{"compound": "Ru2 cluster adsorbed on Si(111) with 1 ML H (H to top Si atom ratio of 1:1)", "system": "most stable isomer identified, with any surface reaction", "method": "r2SCAN+rVV10", "remark": "this method missed its lab check; an atom lies within the surface; the lowest form lies wholly beneath the top layer; it reacts with the surface, and a lower structure may well be missing", "island binding energy per atom with respect to well-separated adatoms (> 0 if bound) [eV]": 0.32, "formation energy per metal atom (reference: bulk metal) [eV]": 1.49, "average binding energy per atom of the supported cluster, free-atom reference (positive = bound) [eV]": 5.18}
{"compound": "6-atom indium cluster on the (111) surface of rhodium", "system": "most stable configuration found, no reaction with the surface", "method": "r2SCAN+rVV10", "remark": "this method missed its lab check; a larger cell may hold a lower, longer shape; the program warned about an electronic state; the slab's magnetism may be an artefact", "island binding energy per atom with respect to well-separated adatoms (> 0 if bound) [eV]": 0.11, "dissociation energy for loss of one atom as an isolated adatom [eV]": 0.14, "average binding energy per atom of the supported cluster, free-atom reference (positive = bound) [eV]": 3.84, "E_4 + E_2 − EN (adsorbed clusters, N the total number of atoms) [eV]": 0.25, "E_3 + E_3 − EN (adsorbed clusters, N the total number of atoms) [eV]": 0.30}